First-principles data

Yb dopant on the Ga sublattice at the (21-30)-plane 180° domain wall in wurtzite GaN (an IDB* broken by a kink at every 2.5 cells, which steps forward by shifting these kinks along, carrying one defect of charge 0 on every 87 Å² of wall) was studied in r²SCAN+rVV10, where its shortest bond of Yb (at its best place at the wall) equals 2.14 Å, its Bader charge of Yb (at its best place at the wall) equals 1.95 e, its shortest bond of Yb (in its preferred domain) equals 2.14 Å and its Bader charge of Yb (in its preferred domain) equals 1.94 e.